compound & space group & system & functional & remark & result \\
\hline
NbGeTe4 & Cmc21 & sheet, 1 layer & PET-OMAD-S (machine-learned potential) & doubtful: it includes the strain energy of another functional's geometry & enthalpy of formation -0.2 eV atom⁻¹ \\
ordered Rb0.5Li0.5Cl & Cmcm & Se_Cl defect (4-fold site), 1 in every 24 substituted & r2SCAN meta-GGA & - & ΔE_sub 3.2 eV \\
Sr2Sn3O8(110) surface & C2/m & t_film = 11.1 Å & HSE06 hybrid DFT & - & CBM depth below vacuum 2.9 eV \\
MgPtPd4(100) surface & Cmmm & t_film = 3.9 Å & r2SCAN meta-GGA & - & work function φ 4.7 eV \\
Bi2O2Te & I4/mmm & In substituting for Bi, 1 in 10 & r2SCAN meta-GGA & - & unit-cell parameter a 3.967 Å; unit-cell parameter c 12.74 Å; ⟨dNN⟩ (dopant site, 4-fold coordination) 2.265 Å; volume change per atom -1.411 % \\
SrPtWO6 & P312 & - & HSE06 hybrid DFT & - & calculated smallest direct gap 3.529 eV; harmonic average of the effective mass of holes over crystal directions 1.480 m0 \\
Co5Cu(11-20) surface & P-6m2 & t_film = 4.9 Å & r2SCAN meta-GGA & - & work function φ 4.6 eV \\
Be2Zn3S3Se2 & R3m & - & r2SCAN meta-GGA & - & calculated widest band gap in the vicinity of the Fermi level 2.602 eV; calculated HOMO-LUMO gap 2.602 eV \\
InGaSe2 & P3m1 & sheet, 3 layers & r²SCAN+D3(BJ) & doubtful & CBM depth below vacuum 4.3 eV \\
Hf8CN7 & P2/m & neutral V_N defect (site 1 of 5), 32 atoms/cell & r2SCAN meta-GGA & - & density of states within about 0.4 eV of the Fermi energy 0.237 states/eV per atom \\
AlBNP & Pmc2_1 & Ge_B defect, 1 in every 8 substituted & r2SCAN meta-GGA & - & ΔE_sub 2.3 eV \\
ordered Hf0.5Ti0.5TaSe4 & - & P_Se defect (site 1 of 8) in a sheet, 1 in every 32 substituted & HSE06 hybrid DFT & doubtful: the cells may differ in a second way, such as a distortion that only some of them made, so their differences needn't come from the stated change & density of states within about 0.4 eV of the Fermi energy 0.208 states/eV per atom \\
InAl3As2Sb2 & R3m & neutral Sb vacancy (site 2 of 2), 32-atom cell, from the pure elements & MACE-MPA-0 (machine-learned potential) & - & formation energy 2.9 eV \\
ordered CuSbSe0.25S0.75Te & Pm & - & r²SCAN+D3(BJ) & doubtful & harmonic average of the effective mass of holes over crystal directions 0.549 m0 \\
ordered ZrIn0.5Al0.5(110) surface & Pmmm & t_film = 10.0 Å & AM05 & - & work function φ 3.8 eV \\
HfGe4SiN8 & R3m & neutral V_Ge defect (6-fold site), vs. pure elements, 28 atoms/cell & PET-OMat-S (machine-learned potential) & - & formation energy 5.8 eV \\
BiSF & - & sheet & LAK & doubtful & ionization potential 7.4 eV \\
CrPd4 & I4/m & - & r2SCAN meta-GGA & not the ground state & stiffness matrix element C13 153.2 GPa; stiffness matrix element C33 198.4 GPa; stiffness matrix element C44 64.93 GPa; maximum atom-resolved spin moment 3.494 μB; Voigt-Reuss-Hill Poisson ratio ν_VRH 0.376; longitudinal acoustic velocity (polycrystalline average) 4.638 km s⁻¹ \\
SrAu2Ga2 & P4/nmm & neutral V_Ga defect (5-fold site), vs. pure elements, 30 atoms/cell & GGA-PBEsol & - & formation energy 1.3 eV \\
ZrGeO4(010) surface & P2_1/c & t_film = 4.7 Å & GGA-PBEsol & - & ionization potential 7.5 eV \\
CaC2-type BaO2 & - & - & AM05 & - & calculated widest band gap in the vicinity of the Fermi level 2.154 eV; calculated HOMO-LUMO gap 2.154 eV \\
CsLaTe2 & R-3m & - & DD-r²SCANH & - & calculated widest band gap in the vicinity of the Fermi level 2.970 eV; calculated HOMO-LUMO gap 2.970 eV \\
Ta5Nb2 & - & (101)-cut slab, parent-cubic {710} orientation, thickness of about 10 Å, with replacement of the outermost tantalum by tungsten & HSE06 hybrid DFT & - & calculated band-gap energy 0.0 eV \\
MgGeN2 & I-42d & (110) surface, 10.0 Å film & rMS-RPBEl & - & ionization potential 5.2 eV \\